Simulation summary

- bilayer MoSe<sub>2</sub> (0° twist, sliding from AbA BcB to AbA CaC), strain: -2% biaxial, stacking order: bottom → top, anions: uppercase: DFT-LDA (remark: not checked against measurements) shear domain wall energy γ<sub>DW</sub> from the Frenkel-Kontorova model 1.072 eV/nm, Frenkel-Kontorova tensile soliton energy 1.694 eV/nm, tensile domain wall width (Frenkel-Kontorova model) 6.08 nm
- gaseous CH3CH(CH3)NCCHNC(CH3)CH3: PBE0-D3(BJ) nearest-neighbour C–H distance 1.090 Å, longest C-H bond length 1.10 Å, shortest carbon-carbon distance 1.320 Å, longest C–C bond distance 1.52 Å, nearest-neighbour C–N distance 1.210 Å, longest C-N bond length 1.47 Å
- am-InGaZnO<sub>4</sub>, O atom (bonded to 1 Ga and 2 Zn; 3.34 Å from the defect) at an O vacancy (charge +2; the missing O was bonded to 1 Ga and 2 Zn; nearest metals Zn at 2.3 Å, Zn at 3.0 Å, Ga at 3.4 Å, Zn at 3.5 Å and Ga at 3.6 Å): HSE06 on r2SCAN geometries (remark: such values missed their lab check; a learned potential made the glass; includes a lasting rearrangement of the glass) ¹⁷O C_Q 4.71 MHz
- Mo(NH<sub>2</sub>)I(ads) on β-Mo<sub>2</sub>N(001) (Mo/N-term.): rev-vdW-DF2 (remark: the program warned about an electronic state) net Bader charge of the adsorbate -0.45 e, adsorption-induced work function shift Δφ for a surface area of 1.08 nm² per adsorbate -0.29 eV, wavenumber of the stiffest harmonic adsorbate mode 3403 1/cm
- gas-phase dissociation n-C4H10 → CH3CHCH2CH3 + H, parent molecule: butane: PBE0-D3(BJ)//ωB97X-D3(BJ) (remark: not checked against measurements) bond strength (BDE, 0 K) 3.97 eV
- amorphous HfO<sub>2</sub> with 6.7 OH per 100 Å² of surface, reaction O-H* + Ru(EtCp)2 → O-Ru(EtCp)* + EtCpH (Ru(EtCp)2 = bis(ethylcyclopentadienyl)ruthenium) at a full inhibitor layer of ethanol (bound by EtOH + OH* → C2H5O* + H2O; 5.9 per nm²), less one molecule per cell,, cell footprint 1.19 nm², gas pressure set to 10 Pa: transition-state theory on ωB97M-V//r2SCAN+rVV10 (remark: not checked against measurements; one patch of a glass that a learned potential made; with estimated vibrations) E<sub>a</sub> for desorption of the gaseous product (Arrhenius, 250 °C) 0.73 eV, 250 °C desorption rate constant of the gaseous product, as log10(k/s⁻¹) 11.7
- gaseous [Y(NH2)3]2: PBE0-D3(BJ) r<sub>min</sub>(Y–N), centre to ligand 2.169 Å, r<sub>max</sub>(Y–N), central atom to ligand 2.413 Å, IAO charge on the central Y 1.33 e, net Bader charge on the Y center 2.16 e, distance between the two central atoms 2.914 Å
- wurtzite Ga0.75Sc0.25N with compensating vacancies on 2.08% of the cation sites and compensating vacancies on 2.08% of the N sites, stress-free, one quasi-random Ga35Sc12N47 cell: r²SCAN (remark: the same calculation in r2SCAN+rVV10 missed its lab check) electronic dielectric constant in the basal plane 5.69, high-frequency dielectric constant parallel to the c axis 5.82
- F-modified Si(100) (8.5 F atoms/nm² added to the clean p(2×2) buckled-dimer surface), recoil ejection of SiF2 from the surface, recoil group: whole SiF<sub>2</sub>, direction: outward normal, Si-Si bonds to surface: 2, depth of group's Si below highest atom: 1.49 Å, cell: 1.18 nm², temperature: 0 K: r²SCAN mean length of its Si-Si bonds to the surface (before the kick) 2.34 Å, mean Si-F bond length within the group (before the kick) 1.60 Å, sum of Bader charges over the group's atoms prior to recoil -0.15 e
- Ru(CH<sub>2</sub>CHCHCH<sub>2</sub>)* + O* → Ru* + CH<sub>2</sub>CHCHCH<sub>2</sub>O* on Ru(10-11): optB88-vdW//rev-vdW-DF2 (remark: this method puts whole depositions too far uphill) ΔE<sub>rxn</sub> (species adsorbed separately) 0.72 eV
- amorphous In-Ga-Zn oxide (In:Ga:Zn = 1:1:2), O atom (neighbours Ga at 1.85 Å (which has 4 O), Zn at 1.96 Å (4 O), Zn at 2.06 Å (4 O), In at 2.27 Å (6 O); 2.86 Å from the defect) at an O vacancy (charge +2; the missing O was bonded to 1 In, 1 Ga and 2 Zn; nearest metals Zn at 2.4 Å, In at 2.4 Å, Zn at 2.6 Å, Ga at 2.8 Å and Ga at 3.6 Å), 1 eV broadening, energy scale calibrated to ZnO's measured peak: r2SCAN with half a core hole (remark: such values missed their lab check; a learned potential made the glass; includes a lasting rearrangement of the glass) X-ray absorption peak energy E<sub>p</sub> (O K edge, 5th of 5 peaks) 545.9 eV
- anatase (TiO<sub>2</sub>), Y substitutional on Ti (Y<sub>Ti</sub>), charge +1, spin 1, about D2d symmetry, nucleus: O with 2 Ti at 2.13 to 2.14 Å and 1 Y at 2.33 Å, with the most spin, mean of 2 alike: PBEsol on HSE06 geometries (remark: a lower, rearranged state exists) ¹⁷O hyperfine coupling (A<sub>xx</sub> + A<sub>yy</sub> + A<sub>zz</sub>)/3 -13.1 MHz, ¹⁷O dipolar hyperfine coupling T (A∥ = a<sub>iso</sub> + 2T) -51.8 MHz, C<sub>Q</sub>(¹⁷O) -11.0 MHz, spin density integrated over the atom's Voronoi cell 0.719 electrons
- the reaction CH2C(O)CHO* → CH2C(O)CO* + H* on Cu(111): RPBE//rev-vdW-DF2 (remark: not checked against measurements) ΔE<sub>rxn</sub> (species adsorbed separately) 0.61 eV
- the gas-phase dissociative electron attachment e⁻ + CoI(CO)3 → Co(CO)3 + I⁻: B2GP-PLYP-D3(BJ)//ωB97X-D3(BJ) (remark: not checked against measurements; a ground state's spin is unsure; spin-contaminated) reaction threshold energy from thermochemistry at 0 K -0.22 eV
- gaseous C2H3Cl, name: chloroethylene: CCSD(T)//ωB97X-D3(BJ) vertical ionization potential 10.22 eV, adiabatic ionisation energy 9.95 eV
- the gas-phase reaction MoO2Br2 + Si(OCH3)(OSiH3)3 → MoO(OSi(OSiH3)3)(CH3O)Br2, second reactant: a molecular model of a methoxy group; surface modeled: silica: ωB97M-V//ωB97X-D3(BJ) (remark: not checked against measurements; part of the path wasn't followed, so the barrier may be higher) enthalpy of activation at 298 K measured from the separated reactants along the singlet path 37.1 kJ/mol